Simulation summary

Within DFT (PBEsol), InGaAs2(010) surface in Amm2 (8.2 Å film) is found to have a N(E) within ~0.2 eV of E_F of 0.380 states/eV per atom.